Computed values

Q: What does DFT-PBEsol give for a 3-atom Cu cluster on bare cubic TaN(100), distorted (unreacted with the surface) (remark: the same calculation in r2SCAN+rVV10 missed its lab check; a soft, vacancy-free slab, unlike the real crystal)?
A: The energy of the heaped or upright form less the flat-lying form is 0.55 eV.

Q: What does r2SCAN+rVV10 give for a 6-atom Ti cluster on the bare ZrN(100) surface (prior to any reaction with the substrate) (remark: this method missed its lab check; its magnetic state differs between methods)?
A: The energy of the heaped or upright form less the flat-lying form is 0.95 eV.

Q: What does DFT-PBEsol give for a 6-atom Cu cluster on Rh(111) (unreacted with the surface) (remark: the same calculation in r2SCAN+rVV10 missed its lab check)?
A: The energy of the heaped or upright form less the flat-lying form is 0.92 eV.

Q: What does DFT-PBEsol give for a 6-atom zinc nucleus on clean TiN(111) (Ti-terminated) (prior to any reaction with the substrate) (remark: the same calculation in r2SCAN+rVV10 missed its lab check; a larger cell may hold a lower, longer shape; the slab's magnetism may be an artefact)?
A: The energy of the heaped or upright form less the flat-lying form is 0.86 eV.

Task: estimate the HSE06+D3(BJ)//r2SCAN+rVV10 result for a 4-atom Ru nanocluster on β-Si<sub>3</sub>N<sub>4</sub>(10-10) whose surface holds 4.5 NH<sub>2</sub> and 4.5 NH per nm² (prior to any reaction with the substrate) (remark: the same calculation in r2SCAN+rVV10 missed its lab check; may include a change of the surface itself).
Answer: energy of the heaped or upright form less the flat-lying form -0.33 eV

Task: estimate the r2SCAN+rVV10 result for Sn ad-cluster of 5 atoms on Ti(0001) (prior to any reaction with the substrate) (remark: this method missed its lab check; the slab's magnetism may be an artefact).
Answer: energy of the heaped or upright form less the flat-lying form 0.52 eV

Q: What does HSE06+D3(BJ)//r2SCAN+rVV10 give for tungsten cluster (n = 4) on a bare monoclinic-phase HfO<sub>2</sub>(-111) substrate (prior to any reaction with the substrate) (remark: the same calculation in r2SCAN+rVV10 missed its lab check)?
A: The energy of the heaped or upright form less the flat-lying form is 0.60 eV.

Task: estimate the DFT-PBEsol result for a 6-atom rhodium nucleus on clean WC(0001) (W-terminated) (prior to any reaction with the substrate) (remark: the same calculation in r2SCAN+rVV10 missed its lab check; a larger cell may hold a lower, longer shape).
Answer: energy of the heaped or upright form less the flat-lying form 2.62 eV

Q: What does DFT-PBEsol give for a 3-atom In cluster on the bare GaN(10-10) surface (prior to any reaction with the substrate) (remark: the same calculation in r2SCAN+rVV10 missed its lab check)?
A: The energy of the heaped or upright form less the flat-lying form is 0.97 eV.

Q: What does rev-vdW-DF2 give for the clean α-Al<sub>2</sub>O<sub>3</sub>(0001) surface with an adsorbed Pt_6 cluster (prior to any reaction with the substrate) (remark: the same calculation in r2SCAN+rVV10 missed its lab check; the flat form may be barely stable, or a saddle; the flat form isn't level)?
A: The energy of the heaped or upright form less the flat-lying form is -0.13 eV.

Task: estimate the r2SCAN+rVV10 result for Rh_3 adsorbed on pristine rutile TiO<sub>2</sub>(110) (prior to any reaction with the substrate) (remark: this method missed its lab check; depends on the slab's thickness).
Answer: energy of the heaped or upright form less the flat-lying form 0.61 eV

Task: estimate the DFT-PBEsol result for an adsorbed molybdenum cluster of 5 atoms on single-layer MoTe<sub>2</sub> (prior to any reaction with the substrate) (remark: the same calculation in r2SCAN+rVV10 missed its lab check; the flat form isn't level).
Answer: energy of the heaped or upright form less the flat-lying form -1.49 eV

Q: What does DFT-PBEsol give for a 6-atom Mo cluster on Cu(100) (unreacted with the surface) (remark: the same calculation in r2SCAN+rVV10 missed its lab check)?
A: The energy of the heaped or upright form less the flat-lying form is 1.26 eV.

Q: What does rev-vdW-DF2 give for Ru6 adsorbed on single-layer 1T-PtSe<sub>2</sub> (prior to any reaction with the substrate) (remark: the same calculation in r2SCAN+rVV10 missed its lab check; rests on an intact structure that is metastable against reacting with the surface; the flat form isn't level)?
A: The energy of the heaped or upright form less the flat-lying form is -1.78 eV.

Q: What does r2SCAN+rVV10 give for Co_5 on monolayer h-BN (prior to any reaction with the substrate) (remark: this method missed its lab check; the flat form may be barely stable, or a saddle; the flat form isn't level)?
A: The energy of the heaped or upright form less the flat-lying form is -0.82 eV.

Q: What does HSE06+D3(BJ)//r2SCAN+rVV10 give for a 4-atom Co cluster on monolayer WSe2 (unreacted with the surface) (remark: the same calculation in r2SCAN+rVV10 missed its lab check; rests on an intact structure that is metastable against reacting with the surface; the program warned about an electronic state; the flat form isn't level)?
A: The energy of the heaped or upright form less the flat-lying form is -0.06 eV.

Q: What does rev-vdW-DF2 give for a 3-atom Sb cluster on α-cristobalite SiO<sub>2</sub>(101) at 4.9 F nm⁻² (prior to any reaction with the substrate) (remark: the same calculation in r2SCAN+rVV10 missed its lab check)?
A: The energy of the heaped or upright form less the flat-lying form is 0.03 eV.

Q: What does rev-vdW-DF2 give for a 2-atom Pt cluster on monolayer WS2 (unreacted with the surface) (remark: the same calculation in r2SCAN+rVV10 missed its lab check)?
A: The energy of the heaped or upright form less the flat-lying form is 0.52 eV.

Q: What does HSE06+D3(BJ)//r2SCAN+rVV10 give for a 2-atom Ni cluster on monolayer 1T-HfS2 (unreacted with the surface) (remark: the same calculation in r2SCAN+rVV10 missed its lab check)?
A: The energy of the heaped or upright form less the flat-lying form is 2.08 eV.

Task: estimate the rev-vdW-DF2 result for Re_2/Gr (prior to any reaction with the substrate) (remark: the same calculation in r2SCAN+rVV10 missed its lab check).
Answer: energy of the heaped or upright form less the flat-lying form -0.52 eV

Task: estimate the r2SCAN+rVV10 result for Co ad-cluster of 5 atoms on Ta(110) (prior to any reaction with the substrate) (remark: this method missed its lab check; its magnetic state differs between methods).
Answer: energy of the heaped or upright form less the flat-lying form 1.03 eV

Q: What does DFT-PBEsol give for Pd ad-cluster of 6 atoms on Mo(110) (prior to any reaction with the substrate) (remark: the same calculation in r2SCAN+rVV10 missed its lab check)?
A: The energy of the heaped or upright form less the flat-lying form is 1.69 eV.

Task: estimate the r2SCAN+rVV10 result for Ir ad-cluster of 4 atoms on W(110) (prior to any reaction with the substrate) (remark: this method missed its lab check).
Answer: energy of the heaped or upright form less the flat-lying form 3.12 eV

Task: estimate the DFT-PBEsol result for W_4 on clean β-Mo<sub>2</sub>N(001) (prior to any reaction with the substrate) (remark: the same calculation in r2SCAN+rVV10 missed its lab check; rests on an intact structure that is metastable against reacting with the surface).
Answer: energy of the heaped or upright form less the flat-lying form 1.72 eV

Task: estimate the rev-vdW-DF2 result for a 6-atom Mg cluster on Si(111), with one H on each top Si atom (unreacted with the surface) (remark: the same calculation in r2SCAN+rVV10 missed its lab check; a larger cell may hold a lower, longer shape).
Answer: energy of the heaped or upright form less the flat-lying form 0.09 eV

Task: estimate the RPBE result for Rh ad-cluster of 5 atoms on Ag(111) (prior to any reaction with the substrate) (remark: the same calculation in r2SCAN+rVV10 missed its lab check).
Answer: energy of the heaped or upright form less the flat-lying form 0.10 eV

Q: What does DFT-PBEsol give for a 6-atom Al cluster on bare MgO(100) (unreacted with the surface) (remark: the same calculation in r2SCAN+rVV10 missed its lab check)?
A: The energy of the heaped or upright form less the flat-lying form is 0.08 eV.

Task: estimate the DFT-PBEsol result for a 6-atom Ag cluster on the bare TaC(100) surface (prior to any reaction with the substrate) (remark: the same calculation in r2SCAN+rVV10 missed its lab check).
Answer: energy of the heaped or upright form less the flat-lying form -0.10 eV

Task: estimate the r2SCAN+rVV10 result for a 6-atom In cluster on Al(111) (unreacted with the surface) (remark: this method missed its lab check; a larger cell may hold a lower, longer shape).
Answer: energy of the heaped or upright form less the flat-lying form 0.57 eV

Q: What does rev-vdW-DF2 give for a 4-atom Sb cluster on the bare AlN(10-10) surface (prior to any reaction with the substrate) (remark: the same calculation in r2SCAN+rVV10 missed its lab check)?
A: The energy of the heaped or upright form less the flat-lying form is 1.34 eV.

Task: estimate the r2SCAN+rVV10 result for Al ad-cluster of 6 atoms on Co(0001) (prior to any reaction with the substrate) (remark: this method missed its lab check; a larger cell may hold a lower, longer shape).
Answer: energy of the heaped or upright form less the flat-lying form 1.16 eV

Q: What does r2SCAN+rVV10 give for a 5-atom Au cluster on the bare TiC(100) surface (prior to any reaction with the substrate) (remark: this method missed its lab check)?
A: The energy of the heaped or upright form less the flat-lying form is -0.49 eV.